Simulation summary

bare Mo(110), intact adsorbed Ru(acac)3, coverage 0.65 per nm²
functional: r2SCAN on r2SCAN+rVV10 geometries
remark: partly dissociated, with a bond stretched by over 18%; at best metastable, as a reacted form is lower
work function with the adsorbate: 3.37 eV